Computed values

crystal & case & method & remark & O 1s binding energy shift without final-state effects, relative to the O average in the defect-free film [eV] & change in the atom's initial-state O 1s binding energy on introducing the defect [eV] \\
\hline
amorphous InGaZnO4 & O atom (neighbours Ga at 1.84 Å (which has 4 O), Ga at 1.84 Å (4 O), Zn at 2.03 Å (4 O); 3.77 Å from the defect) at an O vacancy (charge 0; the missing O was bonded to 1 In and 2 Ga; nearest metals Ga at 1.9 Å, In at 2.2 Å, Ga at 3.0 Å, In at 3.0 Å and Zn at 3.5 Å) & DFT-r2SCAN & not checked against measurements; a learned potential made the glass; includes a lasting rearrangement of the glass; with the core hole its sign may differ & 0.00 & -0.89 \\